1. InS (P63/mmc), sheet, 2 layers: hybrid DFT (HSE06) ionization energy 6.61 eV
2. hafnium titanium silicide HfTiSi4 (F222, no. 22), (110) facet, 8.4 Å thick film: DFT (r2SCAN) work function 4.11 eV
3. titanium chromium nitride TiCrN2 (P4/mmm, no. 123): DFT-PBEsol volume 8.9 Å³ per atom
4. Hf3S4Se2 (C2/m, no. 12), 2D sheet, 1 monolayer: rev-vdW-DF2 calculated band gap 0.88 eV
5. O3-NaTiO2 (R-3m, no. 166), (11-20) facet, 7.5 Å thick film: DFT-PBE density of states within about 0.2 eV of the Fermi level 0.413 states/eV per atom
6. GeBiSbTe4 (R3m), sheet, 1 layer: HSE06@PBE (remark: doubtful) ionization energy 4.87 eV
7. WSTe (P-6m2, no. 187), neutral W vacancy (VW) (next to 6 Te), 36-atom cell, chemical potentials of the pure elements: rVV10 formation energy 1.86 eV
8. niobium chromium nitride NbCrN (P4/nmm, no. 129), (100) facet, 7.5 Å thick film: DFT (LDA) spin polarisation near the Fermi level 11.29 %, largest spin moment on one atom 1.223 μB